Simulation summary

WMoN4 (P-6m2) / r2SCAN / bulk modulus: 364 GPa
Ca₂BN₂H (Pnma) / r2SCAN / density: 2.39 g/cm³ / energy above competing phases: -17 meV/atom / cohesive energy: 4.92 eV/atom [observed: density 2.365 g/cm³ (orthorhombic, calculated from X-ray cell)]
Pt₅Ta₃Sb₅ (C2) / HSE06 with spin-orbit coupling / calculated band gap: 1.15 eV
YNb3C3 (R3m) / r2SCAN / magnetic moment: 0.00 μB/atom
Cu4Si3 (I-4m2) / r2SCAN / formation energy: 0.00 eV/atom
Ta₂Hf₆Mg₃Na₃N₁₄ (R3) / PBEsol / density: 9.39 g/cm³ / energy above competing phases: 61 meV/atom / states at Fermi level: 0.14 per eV per atom
MgInZrN3 (P21) / r2SCAN / formation energy: -1.01 eV/atom
WSr₃P₄ (C2/m) / r2SCAN / formation energy: -0.76 eV/atom
HfInYTe₅ (P1) / r²SCAN+rVV10 / density: 6.16 g/cm³ / energy above competing phases: 45 meV/atom / cohesive energy: 4.25 eV/atom / states at Fermi level: 0.13 per eV per atom
GeIr₂O₆ (P4₂/mnm) / r2SCAN / volume: 10.2 Å³/atom
Mo₂InN₃ (P3̄m1) / r2SCAN / formation energy: -0.41 eV/atom
SnRhCoHf (F4̄3m) / r2SCAN / density: 11.77 g/cm³ / energy above competing phases: 4 meV/atom / cohesive energy: 5.57 eV/atom / states at Fermi level: 0.15 per eV per atom
Ga2SnVO4 (P1) / r²SCAN+U+rVV10 / magnetic moment: 0.00 μB/atom
V₂LaLi₂O₆ (P4/mmm) / r2SCAN / formation energy: -2.80 eV/atom
spinel Ni₂GeO₄ / LDA+U / twist of the spin spiral, by the generalised Bloch theorem: 367 ° per nm
V₂HfO₅ (Cmcm) / r²SCAN+U / density: 6.09 g/cm³ / energy above competing phases: 41 meV/atom